{"compound": "Hg2SeTe", "space_group": "Pmm2", "method": "PBEsol", "cell volume per atom [Å3/atom]": 31.6}
{"compound": "rhombohedral Na2SiSeO6", "space_group": "R3", "method": "PBEsol", "cell volume per atom [Å3/atom]": 10.7}